Calculated properties

r2SCAN+rVV10 gives the reaction Si-O + HBr → Si-Br + H-O of one molecule with one Si-O bond in Si30C10O55H30 supercell representing OSG (SiCOH) with 1 terminal methyl per 3 Si (at one 1.65 Å bond picked for a low transition state, with the attacked Si bonded to 3 O and 1 C, and the leaving O to 2 Si at an angle of 122° to the bond, before the molecule comes) (remark: the glass is a bond-switching model) an attacked-Si Bader charge of 3.16 e and a Bader effective charge of the departing O atom of -1.63 e. r2SCAN+rVV10 predicts that the reaction Si-O + CH3OH → Si-OCH3 + H-O of one molecule with one Si-O bond in a-SiO2 (1 OH per 6 Si, Si36O75H6 supercell) (one typical site, d(Si–O) = 1.61 Å, ∠Si–O–Si = 156°, attacked Si coordination 4 O, leaving O coordination 2 Si, molecule not yet present) (remark: the glass is a bond-switching model) has an attacked-Si Bader charge of 3.27 e and a Bader effective charge of the departing O atom of -1.63 e. r2SCAN+rVV10 predicts that the reaction Si-Si + NH3 → Si-NH2 + H-Si of one molecule with one Si-Si bond in x = 1.75 composition of a-SiOₓ modeled by Si40O70 (at one 2.37 Å bond picked for a low transition state, with the attacked Si bonded to 3 O and 1 Si, and the leaving Si to 3 O and 1 Si at angles of 107°, 110° and 112° to the bond, in the product) (remark: the glass is a bond-switching model) has an attacked-Si Bader charge of 3.23 e, a Bader effective charge of the departing Si atom of 3.13 e, a Bader effective charge of the N atom originating from the molecule of -1.64 e and a net atomic charge of the transferred H from Bader analysis of -0.67 e. r2SCAN+rVV10 gives the reaction Si-Si + HCl → Si-Cl + H-Si of one molecule with one Si-Si bond in a-Si:H with 10 at.% H (H12Si108 model) (at one 2.29 Å bond picked for a low transition state, with the attacked Si bonded to 4 Si, and the leaving Si to 4 Si at angles of 62°, 111° and 138° to the bond, in the product) (remark: a learned potential made the glass; other bonds change too; the attacked bond doesn't fully break) an attacked-Si Bader charge of 0.75 e, a Bader effective charge of the departing Si atom of 0.04 e, a Bader effective charge of the Cl atom originating from the molecule of -0.74 e and a net atomic charge of the transferred H from Bader analysis of -0.74 e.